{"compound": "InAsSe3", "space_group": "Cmc2_1", "method": "r2SCAN+rVV10", "remark": "has imaginary modes", "minimum phonon frequency (negative if imaginary) [cm-1]": -11, "max. phonon frequency [cm-1]": 253, "highest zone-centre LO frequency [cm-1]": 253}
{"compound": "SbO(SO4)", "space_group": "P-1", "method": "r²SCAN", "remark": "has imaginary modes", "minimum phonon frequency (negative if imaginary) [cm-1]": -77, "max. phonon frequency [cm-1]": 1267, "highest zone-centre LO frequency [cm-1]": 1258}
{"compound": "BiMgZnO4", "space_group": "Imma", "method": "r²SCAN", "remark": "has imaginary modes", "minimum phonon frequency (negative if imaginary) [cm-1]": -265}
{"compound": "Sr2NbO3N", "space_group": "Cmcm", "method": "r²SCAN", "remark": "has imaginary modes", "minimum phonon frequency (negative if imaginary) [cm-1]": -131, "max. phonon frequency [cm-1]": 990, "highest zone-centre LO frequency [cm-1]": 990}